Ta3SeBr7 (space group P3m1)
functional: HSE06
theoretical bandgap: 1.52 eV

IrPS (space group Pmn21)
functional: HSE06
theoretical bandgap: 2.09 eV